[HSE06 on r2SCAN geometries] amorphous InGaZnO4 (a-InGaZnO4), O atom (bonded to 3 Ga at 1.78 to 1.92 Å), quenched structure 3, no defects (remark: such values missed their lab check; a learned potential made the glass): oxygen-17 quadrupolar coupling C_Q = 5.24 MHz